Simulation summary

Formula; Symmetry; Theory; Remark; Result
cinnabar-type HgSe; P3221; r2SCAN and r2SCAN+rVV10; signs depend on the cell's orientation; "Pockels coefficient r11 4.20 pm/V; Pockels coefficient r41 -0.94 pm/V"
Ag2GeS3; Cc, #9; r2SCAN; signs depend on the cell's orientation; "Pockels coefficient r13 1.48 pm/V; Pockels coefficient r33 -1.44 pm/V; Pockels coefficient r31 -0.89 pm/V; Pockels coefficient r53 -0.41 pm/V"
wurtzite beryllium selenide; P63mc, #186; r2SCAN; signs depend on the cell's orientation; "Pockels coefficient r33 0.45 pm/V; Pockels coefficient r13 -0.24 pm/V; Pockels coefficient r51 -0.17 pm/V"
LaScSe6Y2; R3, #146; r2SCAN and r2SCAN+rVV10; signs depend on the cell's orientation; "Pockels coefficient r13 1.25 pm/V; Pockels coefficient r22 1.12 pm/V; Pockels coefficient r11 -1.04 pm/V; Pockels coefficient r33 0.62 pm/V; Pockels coefficient r51 0.51 pm/V; Pockels coefficient r41 -0.04 pm/V"
AlPSi; P3m1, #156; r2SCAN; signs depend on the cell's orientation; "Pockels coefficient r33 0.95 pm/V; Pockels coefficient r13 -0.33 pm/V; Pockels coefficient r51 -0.27 pm/V; Pockels coefficient r22 -0.26 pm/V"
CrO6Y2; I-42m, #121; r2SCAN; signs depend on the cell's orientation; "Pockels coefficient r63 1.90 pm/V; Pockels coefficient r41 1.58 pm/V"
ordered Sr0.5Ca0.5SnO3; Pmn21, #31; r2SCAN; signs depend on the cell's orientation; "Pockels coefficient r33 -0.55 pm/V; Pockels coefficient r51 0.43 pm/V; Pockels coefficient r23 0.20 pm/V; Pockels coefficient r42 0.14 pm/V; Pockels coefficient r13 0.13 pm/V"
ordered MgTe0.5Se0.5; I-42d, #122; r2SCAN and r2SCAN+rVV10; signs depend on the cell's orientation; "Pockels coefficient r63 0.59 pm/V; Pockels coefficient r41 0.59 pm/V"